DFT (PBEsol) gives Sc2Sn2O7 in C2/m a mean electron effective mass of 0.47 m_e.

SCAN+rVV10 predicts that Rb2NaSmCl6 in Fm-3m (at the lattice parameters of Cs2NaSmCl6) has a net magnetic moment of 0.50 μB/atom.

LAK predicts that Mg2ZnSe2Te in Cmc2_1 has a mean electron effective mass of 0.20 m_e.

DFT (PBEsol) predicts that FeRuPd2 in P3m1 has a density of 11.45 g/cm³, a mean distance to the nearest neighbour of 2.559 Å, a lattice constant a of 2.676 Å, a lattice constant c of 8.644 Å and a mean distance from the Ru site to its 12 nearest neighbours of 2.647 Å.

DFT (r2SCAN) gives SrMgAg2In2 in P-3m1 a formation energy of -0.32 eV/atom.

DFT (r2SCAN) predicts that TiVN2 in R-3m (-1.5% equibiaxial strain in (0001)) has a calculated band gap of 0.00 eV.

r2SCANh predicts that C12H12N2Te2 in P-1 (+1.5% strain applied along the [001] axis) has a calculated band gap of 2.13 eV.

DFT (PBEsol) predicts that Cu6TiWSe8 in F-43m has a volume of 21.2 Å³/atom.

DFT (r2SCAN) gives Rb2LaInTe4 in P2/m a transverse speed of sound in a polycrystal of 1.631 km/s and an elastic Debye temperature of 159.7 K.

HSE06+D3(BJ) predicts that C6H9N3S2 in P2_1 (at p = 1 GPa) has a calculated band gap of 2.69 eV.

DFT (PBEsol) predicts that SrIrPdO6 in P312 has a formation energy of -1.20 eV/atom.

MACE-MPA-0 (machine-learned potential) gives ZrAgGe in P4/nmm (remark: without LO-TO splitting) a highest zone-center phonon frequency of 207 cm-1.

DFT (r2SCAN) predicts that Mg2CdZnS4 in P3m1 (+1.2% equibiaxial strain in (0001)) has a hole mass (harmonic mean over directions) of 0.705 m_e, an energy relative to the unstrained cell of 2.127 meV/atom and a mean in-plane stress, positive in tension of 1.319 GPa.

DFT (r2SCAN) predicts that In5GaP6 in P3m1 (+1% equibiaxial strain in (0001)) has a lattice constant a of 4.153 Å, a lattice constant c of 20.23 Å, a density of 4.559 g/cm³, a mean distance to the nearest neighbour of 2.517 Å, a shortest distance from P to its first shell of neighbours of 2.376 Å and a longest distance from P to its first shell of neighbours of 2.572 Å.

r2SCAN+D3(BJ) gives C22H8S6 in P-1 a calculated band gap of 1.05 eV.

WC gives hcp Ru in P63/mmc (-1.5% uniaxial strain along [11-20]) a density of states within about 0.2 eV of the Fermi level of 0.807 states/eV per atom, a mean Fermi velocity of 6.525 10⁵ m/s, an energy relative to the unstrained cell of 5.360 meV/atom and a uniaxial stress, positive in tension of -8.559 GPa.

hybrid DFT (HSE06) gives Cd2ZnTe3 in P3m1 a calculated smallest direct gap of 1.675 eV.

DFT (LDA) gives HgAlInS2Te2 in C2 a calculated smallest direct gap of 0.667 eV.

hybrid DFT (HSE06) gives Cu2VGaO4 in P-6m2 (at the lattice parameters of Cu2AlGaO4) a largest spin moment on one atom of 1.834 μB.

rev-vdW-DF2 gives MnNiCl6 in P-31m a volume of 22.2 Å³/atom.

HSE06+D3(BJ) gives SnPt3S3Se5 in Pm (+2% equibiaxial strain in (001)) a calculated smallest direct gap of 1.063 eV.

Hartree-Fock predicts that InAl4P4Sb in R3m ((0001) plane strained biaxially by +3%, remaining dimensions unchanged) has a calculated band gap of 6.43 eV.

WC gives ZrTiN2 in C2/m a calculated band gap of 0.00 eV.

DFT (PBEsol) gives MnFeCoNi in I-4m2 a bulk modulus of 244 GPa.

SevenNet-l3i5 (machine-learned potential) gives Ca2Ge4Se3S3 in P2/m a lowest optical phonon at the zone centre (negative if imaginary) of -96.76 cm⁻¹.

DFT (r2SCAN) gives CdC2N2S2 in C2/c a density of 2.860 g/cm³, a mean distance to the nearest neighbour of 1.472 Å, a lattice constant a of 13.36 Å, a lattice constant b of 5.559 Å, a lattice constant c of 7.179 Å and a β of the conventional cell of 95.52 °.

HISS predicts that Rh2RuAl4 in R3m (-1% biaxial strain in the (0001) plane) (remark: doubtful: the average over energy may be far from the value at the Fermi level itself, and can even change the other way) has a density of states within about 0.2 eV of the Fermi level of 0.381 states/eV per atom.

DD-RSH-CAM gives RbBiS2 in R3m a calculated smallest direct gap of 2.577 eV.

SCAN predicts that HgZnSSe in P6_3mc has a volume of 24.0 Å³/atom.

DFT (r2SCAN) predicts that Cd2SnSiAs4 in Ama2 has a volume of 26.3 Å³/atom.

hybrid DFT (HSE06) predicts that TlAu2PO4 in I-42m has an onset of strong absorption (10 per μm) of 3.142 eV, a reflectance at 589 nm of 17.87 %, a refractive index at 589 nm of 2.464, an extinction coefficient at 589 nm of 0.037, a refractive index at 193 nm of 2.249 and an extinction coefficient at 193 nm of 0.626.

DFT (PBEsol) predicts that ZnBr3 in C2 (at the lattice parameters of CdBr3) has a bulk modulus of 2 GPa.